Computed values

[DFT-HSE06] carbon in place of silicon close to where SiO₂ meets the polar surfaces of the 4H polytype of SiC, distance from interface 1 0.8 Å, within 4H-SiC, (0001) Si-face in contact with SiO₂ (remark: one site in one model; this method missed its lab check): position of the 0/-2 charge transition level relative to the valence-band maximum of 4H-SiC = 2.99 eV